WRhPt$_{14}$ in No. 123, neutral tungsten-on-platinum antisite defect (site 4 of 5), 32-atom cell by DFT-PBEsol -> density of states within about 0.4 eV of the Fermi level 1.035 states/eV per atom
CrGa4 in Im-3m, neutral Ga vacancy, 25-atom cell, Ga-rich by DFT-PBEsol -> formation energy 3.29 eV
K$_2$SrSnBr$_6$ in No. 146, substitutional lead impurity at the tin site, 1 in 4 by DFT (r2SCAN) -> lattice constant a 8.040 Å, lattice constant c 20.43 Å, mean distance from the doped site to its 6 nearest neighbours 3.035 Å, change in volume per atom 0.433 %
Pb7SSe4Te2 in C2/m, neutral H interstitial, 42-atom cell by DFT (r2SCAN) -> largest shift of a host atom 0.281 Å
Na3Tl2Br5 in C2/m, neutral Br vacancy (6-fold site), 30-atom cell by DFT (r2SCAN) -> mean outward shift of the defect site's first shell of neighbours -0.046 Å, largest shift of a host atom 0.376 Å
silicon monophosphide, neutral phosphorus monovacancy in a sheet, 64-atom cell, P-rich by DFT-PBEsol (remark: doubtful) -> formation energy 2.67 eV
ZnGeN2 in R3m, (11-20) surface, 9.6 Å film by DFT-PBEsol -> electron affinity 5.10 eV
Ti$_2$Co$_2$In in No. 127, (100) facet, 10.5 Å film by HISS (remark: doubtful: it includes the strain energy of another functional's geometry) -> surface energy 2.11 J/m²